Q: What does transition-state theory on rev-vdW-DF2//r2SCAN+rVV10 (no better than guessing on published processes) give for the initial uptake of RuO4 after the inhibitor 1,2,4-triazole (100 Pa; a full layer wherever it stays) on clean TiN(100) vs. a-SiO₂ with 4.1 OH/nm² (P_prec = 10 Pa) (remark: this method missed its lab check on sticking probabilities; first steps on ideal surfaces, not a film's selectivity; one patch of a glass that a learned potential made; the limits are for a further step that takes 1 s or no time; the slab has a lower form; this approach missed its lab check on selectivity; uptake on TiN(100) is rough)?
A: The lower limit of log10 of the uptake rate on TiN(100) over that on SiO2 (150 °C) is -6.5, the lower limit of log10 of the uptake rate on TiN(100) over that on SiO2 (250 °C) is -5.2, the lower limit of log10 of the uptake rate on TiN(100) over that on SiO2 (350 °C) is -4.3, the upper limit of log10 of the uptake rate on TiN(100) over that on SiO2 (150 °C) is 6.0, the upper limit of log10 of the uptake rate on TiN(100) over that on SiO2 (250 °C) is 7.2 and the upper limit of log10 of the uptake rate on TiN(100) over that on SiO2 (350 °C) is 8.0.